Formula & Space group & Functional & Electronic density of states near the Fermi level (within about 0.2 eV) [states/eV per atom] \\
\hline
tetragonal HfTa₄Nb₅ & P4/mmm & PBEsol & 1.473 \\